Simulation summary

1. MoF5 adsorbed on the silicon-terminated (112) face of tetragonal MoSi2 already covered with 19.4 molybdenum atoms per square nanometer, A = 1.24 nm²: optB88-vdW//rev-vdW-DF2 (remark: the same calculation in rev-vdW-DF2 missed its lab check on clean surfaces; the surface itself rearranges; an adsorbed state may be short-lived; it may split as it lands) E_ads (negative if bound) -6.18 eV, adsorption energy penalty vs. the clean surface (positive = weaker binding) -3.30 eV
2. O_ad on the (100) face of W, O at 1.2 at./nm², strongest binding site: r2SCAN+rVV10 on rescaled rev-vdW-DF2 geometries (remark: the same calculation in rev-vdW-DF2 missed its lab check on pure metals) formation energy of adsorbed O from H2O(g) with H2(g) as by-product (negative means exothermic) -1.86 eV
3. AlAu (P21/m, No. 11), rearranged defect that replaces one Au with N, β = 92°: r²SCAN displacement of the N atom from the nearest ideal Au lattice site 1.24 Å
4. gallium zinc oxide (amorphous, 2 Ga per 1 Zn), O atom (bonded to 2 Ga and 1 Zn; 2.85 Å from the defect) at interstitial H (charge -1; as H on metal; nearest metals Ga at 1.5 Å, Zn at 2.2 Å, Ga at 2.7 Å, Ga at 3.2 Å and Zn at 3.7 Å): LAK on r2SCAN geometries (remark: such values missed their lab check; a learned potential made the glass; usually not the lowest form at this charge) ¹⁷O quadrupole coupling C_Q (eQV_zz/h) 3.79 MHz
5. InGaZnO4 quenched into the amorphous state at 3 K ps⁻¹, O atom (neighbours Ga at 1.88 Å (which has 4 O), Zn at 1.93 Å (4 O), Zn at 2.08 Å (4 O), Zn at 2.11 Å (4 O); 2.5 Å from the defect) at an O vacancy (charge +2; the missing O was bonded to 1 In, 1 Ga and 2 Zn; nearest metals Zn at 2.1 Å, In at 2.2 Å, Zn at 2.3 Å, Ga at 2.6 Å and Ga at 3.6 Å), convolved with a 1 eV broadening function, energies calibrated on the observed peak of ZnO: r2SCAN with a full core hole (remark: not checked against measurements; a learned potential made the glass; includes a lasting rearrangement of the glass) oxygen K-edge photoabsorption cross section at peak 1 of 3 1.17 Mb, X-ray absorption cross-section σ at the 2nd of 3 O K-edge peaks 1.00 Mb, O K-edge XANES peak cross-section (peak 3 of 3) 0.62 Mb
6. elementary step NH2(ads) + O(ads) → NH(ads) + OH(ads) on ScSi(010) (Sc/Si termination, axes c < a < b): rev-vdW-DF2 dTS(N-H), breaking bond 1.46 Å, r(H···O) of the newly forming bond in the transition structure 1.18 Å, rigid-slab imaginary frequency at the first-order saddle point, given as a positive number 1175 cm-1, net charge on the adsorbate at the saddle point (Bader partitioning) -1.92 e, ZPE difference between transition state and initial state -0.16 eV
7. rutile titanium dioxide (P42/mnm, No. 136), Tc_{Ti}, charge +2, spin 1/2, about C2 symmetry, nucleus: O with 1 Tc at 1.74 Å and 2 Ti at 2.20 Å, 1.74 Å from the atom with the most spin: r2SCAN on HSE06 geometries (remark: in a test radical the isotropic part was over 25% off the all-electron value) ¹⁷O hyperfine coupling (Axx + Ayy + Azz)/3 4.05 MHz, ¹⁷O dipolar hyperfine coupling T (A∥ = a_iso + 2T) 2.12 MHz
8. beta-gallium oxide, Ti_{Ga}-V_{Ga} pair, ground-state structure at each charge state q: HSE (remark: the spin is unsure; the supercell may bias an open shell's anisotropy; not checked against measurements) ∂E^f/∂ε_biax, (001) plane, tensile ε > 0, q = +1, EF = VBM 63 meV/%, strain derivative of the defect formation energy under uniaxial tension along [100], charge state +1, Fermi level at the VBM -25 meV/%
9. amorphous oxide with a metal composition of In:Ga:Zn = 2:3:1, O atom (bonded to 4 In; 2.95 Å from the defect) at an O vacancy holding two H (charge +2; as one H on metal and a hydroxyl; the missing O was bonded to 1 In and 2 Ga; nearest metals Ga at 1.9 Å, In at 1.9 Å, Ga at 3.1 Å, Ga at 3.2 Å and Ga at 3.6 Å): r²SCAN (remark: such values missed their lab check; a learned potential made the glass; includes a lasting rearrangement of the glass) ¹⁷O quadrupole coupling C_Q (eQV_zz/h) 1.82 MHz, quadrupolar asymmetry 0.49
10. gallium zinc oxide (amorphous, 5 Ga per 1 Zn), O atom (bonded to 3 Ga; 3.64 Å from the defect) at interstitial H (charge -1; as a hydroxyl; nearest metals Ga at 2.4 Å, Ga at 2.5 Å, Ga at 2.6 Å, Ga at 3.1 Å and Ga at 3.2 Å): r²SCAN (remark: not checked against measurements; a learned potential made the glass; metals trap two of the electrons; includes a lasting rearrangement of the glass; without the cell's charged background, about 0.2 eV higher per unit of positive charge; with the core hole its sign may differ) initial-state contribution to the O 1s binding energy shift from the average over O atoms in the defect-free film 0.73 eV, initial-state O 1s core-level shift (CLS) from the same atom's binding energy in the pristine structure 0.41 eV
11. isolated Ge adatom on a 1T-HfS2 monolayer: rev-vdW-DF2 (remark: the same calculation in r2SCAN+rVV10 missed its lab check on barriers) activation energy for adatom hopping along the easiest direction 0.483 eV
12. extra oxygen atom in an interstitial position near the boundary between Al2O3 (amorphous) and MoS2 (monolayer), a-Al2O3, 2.1 Å from interface 1, neighbours 1 Al + 1 O at q = +2, 2 Al + 1 H at q = -2: HSE06+D3(BJ) (remark: one site in one model; a metastable level; the defect moves or rebonds away from this site; this method missed its lab check) thermodynamic charge transition level ε(0/-1) relative to the valence band maximum of monolayer MoS2 1.75 eV, (0/-1) transition level below the conduction band minimum of monolayer MoS2 0.37 eV, (0/-1) charge transition level above the a-Al2O3 VBM 2.38 eV, Ec − E(0/-1), amorphous Al2O3 3.06 eV, thermodynamic charge transition level ε(-1/-2) relative to the valence band maximum of monolayer MoS2 0.56 eV, (-1/-2) transition level below the conduction band minimum of monolayer MoS2 1.56 eV
13. the reaction Si2Cl6* → 2 SiCl3* on Si-terminated NbSi2(10-12) precovered with 13.7 Si per nm², 1.53 nm² cell: harmonic transition-state theory on RPBE//rev-vdW-DF2 (remark: the layer has a lower arrangement that the search missed; DFT didn't follow the whole path; may be too fast, as any rise to the separated fragments isn't counted; the reactant is unbound in this method, so this means little) log10(kf/s⁻¹) at 200 °C 2.6, log10(kf/s⁻¹) at 300 °C 4.3, log10(kf/s⁻¹) at 400 °C 5.5
14. RuF5* → RuF4* + F* on Ru(0001) precovered with 5.9 CH3/nm², A = 1.02 nm²: harmonic transition-state theory on RPBE//rev-vdW-DF2 (remark: may be too fast, as any rise to the separated fragments isn't counted) log10(kf/s⁻¹) at 200 °C 6.6, log10(kf/s⁻¹) at 300 °C 7.7, log10(kf/s⁻¹) at 400 °C 8.5, log10 of the unblocked reaction probability per gas-surface encounter at 300 °C (no blocking by the layer) 0.0
15. fluorinated wurtzite-phase ZnO(10-10) carrying 11.9 F/nm², Cl atom (bonded to Si, and to Zn of the surface) of intact adsorbed SiMe3Cl, surface concentration Γ = 0.75 nm⁻²: r2SCAN on r2SCAN+rVV10 geometries (remark: the surface is metastable, as it has a lower form; at best metastable, as a reacted form is lower; a bond of the surface opens) Cl Bader charge (ground state) -0.71 e, final-state Bader charge of Cl, including the core-hole charge 0.01 e, ΔN_Bader of the adsorbate (core-hole state minus ground state, overestimates charge transfer) 0.14
16. wurtzite-type AlN with zinc substituted on 25% and molybdenum on 8.33% of the cation sites, σ = 0, Al32Zn12Mo4N48 SQS (one configuration), homogeneous P reversal, wurtzite → h-BN-like → inverted wurtzite: r2SCAN+rVV10 (remark: an electronic state is unsure) saddle-point volume per cation site 20.78 Å3, axial ratio c/a at the transition state 1.295
17. aqueous [Cr(H3SiO4)2(H2O)4]⁺, octahedral, quartet, ligand bound by 2 O, protonated at O ×6; ligand, in any protonation state: silicate: B3LYP-D4/C-PCM with no outer waters oxygen–hydrogen bond length for the most positive hydrogen 0.972 Å, vibrational ZPE 519.1 kJ mol⁻¹, coordination number of chromium 6
18. (0001)-oriented beta-Si3N4 with surface concentrations of 6.0 NH2/nm2 and 6.0 NH/nm2, reaction N-H* + [Cu(iPr-amd)]2 → N-Cu2(iPr-amd)* + HiPr-amd (first ligand exchange; iPr-amd = N,N'-diisopropylacetamidinato), simulation cell of area 1.50 nm²: transition-state theory on HSE06-D3(BJ)//r2SCAN+rVV10 (remark: r2SCAN+rVV10 missed its lab check on barriers; crowded by its periodic images; the products lie above the transition state) log_10 k(100 °C) for barrier crossing by the adsorbed reactant (k in s⁻¹) 2.6, log_10 k(200 °C) for barrier crossing by the adsorbed reactant (k in s⁻¹) 4.8, log_10 k(300 °C) for barrier crossing by the adsorbed reactant (k in s⁻¹) 6.2, log_10 k(400 °C) for barrier crossing by the adsorbed reactant (k in s⁻¹) 7.1
19. pristine Cu2O(111) after adsorption of 7.3 HBr/nm², cell area 1.24 nm²: r2SCAN+rVV10 (remark: a rebuilt layer, which a real surface needn't reach) initial mean Bader charge of surface O later bonded to 1 added H -1.10 e, average Bader charge on surface O atoms with 1 added H, after surface modification -1.18 e, average backbond length to Cu before the modification for surface O bound to 1 of the added H (intact backbonds only) 1.821 Å, mean d(O–Cu) of intact back bonds, post-modification, surface O with 1 added H 1.924 Å
20. 4H-silicon carbide (P63mc, No. 186), Sc_{Si}-V_{C} pair, on a hexagonal C lattice site and a quasi-cubic Si lattice site, total spin moment 1 μB in the 0 charge state and 0 μB in the -1 charge state: DD-r2SCAN (remark: the spin is unsure; a lower electronic state was found; such barriers missed their lab check, and real ones can be far lower) classical thermal barrier for electron capture from the 1D configuration-coordinate model, starting charge state 0 0.59 eV, electron capture barrier from Marcus theory (initial charge state 0) 0.40 eV, classical hole capture barrier at charge -1 from the configuration coordinate diagram 2.08 eV, non-radiative hole-capture barrier by Marcus theory, starting from charge state -1 1.89 eV
21. gaseous TaF3I2: ωB97X-D3(BJ) net dipole moment 1.14 D
22. atomic N adsorbed on the clean W-terminated WC(0001) surface, at an adsorbate coverage of 1.14 per square nanometre: RPBE shortest interfacial N-W bond, adsorbate N to substrate W 2.02 Å
23. tin on the zinc site near the interface of a-Al2O3 on a-InGaZn4O7, 1.4 Å into the amorphous InGaZn4O7 from interface 2, at a site bonded to 4 O, Fermi level at the VBM of amorphous InGaZn4O7, against grey Sn and hcp Zn: HISS (remark: one site in one model; a hybrid's energy for a metal is a doubtful reference; not checked against measurements) E_f (q = +1) -0.80 eV, E_f (q = 0) 1.46 eV
24. amorphous oxide with a metal composition of In:Ga:Zn = 1:1:4, O atom (neighbours Ga at 1.86 Å (which has 4 O), Zn at 1.93 Å (4 O), In at 2.13 Å (3 O); 2.64 Å from the defect) at an O vacancy (charge 0; the missing O was bonded to 1 In and 2 Zn; nearest metals Zn at 1.6 Å, Zn at 1.7 Å, In at 1.8 Å, Zn at 2.8 Å and In at 3.0 Å), convolved with a 1 eV broadening function, energies calibrated on the observed peak of ZnO: r2SCAN with half a core hole (remark: such values missed their lab check; a learned potential made the glass) oxygen K-edge photoabsorption onset (defined by σ reaching 0.25 Mb) 531.57 eV, O K-edge XAS intensity-weighted average energy (IWAE, 528–548 eV) 538.58 eV, 1st peak energy in O K-XANES (of 2 peaks) 536.5 eV, O K-edge absorption peak energy (2nd of 2 peaks) 543.5 eV